First-principles data

DFT-HSE06 run on AgHfKSSe2 (space group P21/m, #11) finished: calculated band gap = 1.70 eV
DFT-r2SCAN run on Na2Sb4O7 (space group C2/c) finished: ⟨q_Bader⟩(Na) = 0.88 e, ⟨q_Bader⟩(Sb) = 1.88 e, ⟨q_Bader⟩(O) = -1.33 e
DFT-r2SCAN run on RuTcTi2 (space group Fm-3m, #225) finished: optical absorption per unit volume of a small spherical particle in water between 400 and 700 nm = 6.6 μm²/μm³, optical absorption per unit volume of a small spherical particle in water between 700 and 1350 nm = 5.2 μm²/μm³
r2SCAN+U run on CoGeNiO4 (space group Imma, #74) finished: mean local plus induced spin moment per Ni atom = 2 Bohr magnetons, mean local plus induced spin moment per Co atom = 3 Bohr magnetons
DFT-r2SCAN run on IrNi (space group Pmmn, #59) finished: elastic constant C44 = 76.5 GPa, elastic constant C55 = 143 GPa, elastic constant C66 = 104 GPa
DFT-r2SCAN run on AlAuCaZn2 (space group Imm2, #44) finished: volume = 19.4 A^3/atom
r2SCAN+rVV10 run on C13H6F4I2N2S (space group P-1, #2) finished: shortest H–N bond length = 1.03 Å, shortest C–H bond length = 1.08 Å, shortest C–F bond length = 1.33 Å, shortest C–N bond length = 1.35 Å, C–C nearest-neighbor distance = 1.38 Å, shortest C–S bond length = 1.69 Å
DFT-r2SCAN run on La2Pd2Zn15 (space group R-3m, #166) finished: electronic density of states at the Fermi level N(EF) = 0.35 per eV per atom
r2SCAN+U run on Br2CEu2N2 (space group C2/m, #12) finished: Curie point = 9.1 K, mean-field transition temperature TMF = 12 K, ΘCW = 12 K, spin-wave bandwidth = 1.3 meV
DFT-r2SCAN run on MgNY2Zr (space group P4/mmm, #123) finished: shortest Zr–N bond length = 2.27 Å, shortest Y–N bond length = 2.43 Å, shortest Y–Mg bond length = 3.33 Å
DFT-r2SCAN run on Nb14TaV (space group P4/mmm, #123) finished: net magnetic moment μ = 0.00 Bohr magnetons per atom
DFT-HSE06 run on Br4Cs2Ra (space group I-42d, #122) finished: calculated band gap = 5.31 eV
r2SCAN+rVV10 run on BrCl2GaPb (space group P21/m, #11) finished: electron effective mass m* = 0.55 m_e
DFT-HSE06 run on C9H10BrNO4S (space group P-1) finished: calculated band gap = 4.73 eV
DFT-r2SCAN run on Al3Si2Tm2 (space group C2/m, #12) finished: elastic constant C46 = 1.5 GPa
r2SCAN+U run on Tl2Mn(H2P2O7)2·2H2O (space group P-1, #2) finished: number of 1s electrons per hydrogen atom in filled states = 0.4, band center ε_1s − E_VBM of occupied H states = -8.44 eV, number of 3p electrons per phosphorus atom in filled states = 1.1, band center ε_3p − E_VBM of occupied P states = -6.80 eV, number of 2p electrons per oxygen atom in filled states = 5.0, band center ε_2p − E_VBM of occupied O states = -4.47 eV